Computed values

bare monoclinic HfO2(001), surface Hf atom (bonded to 6 O, and to F of the adsorbate; 1.1 Å below the adsorbate-free surface's top heavy atom; Hf-O 1.97 to 2.62 Å, Hf-adsorbate F 2.16 Å) beside reacted hexafluorobutadiene (split into C4F4 (on Hf and O) and 2 × F (on Hf)), coverage 0.95 per nm² | r2SCAN ΔSCF on r2SCAN+rVV10 geometries (remark: its lab check passed, but had no case like this; the surface is metastable, as it has a lower form; other products may be lower; less sure for a transition metal in a compound) | Hf 4f7/2 BE shift from the substrate signal -0.29 eV | Hf 4f7/2 initial-state shift vs. the substrate line -0.48 eV | final-state component of the Hf 4f7/2 CLS (referenced to the substrate line) 0.19 eV